SiO₂(101) (α-cristobalite, 4.9 single silanols/nm²), band of the bend of OH bonded to Hf (2 modes per cell) at the reacting site before the step Hf-O-H* + Hf(NMe2)4 → Hf-O-Hf(NMe2)3* + HNMe2 (earlier: HfCl4 binds at O-H and loses Cl as HCl, then H2O replaces the grafted group's Cl with OH, releasing HCl (three times)), 1.6 nm² cell by rev-vdW-DF2 (remark: such values missed their lab check in r2SCAN+rVV10; less sure, as it couples to atoms that were held) => harmonic band position averaged over modes with intensities as weights 636 1/cm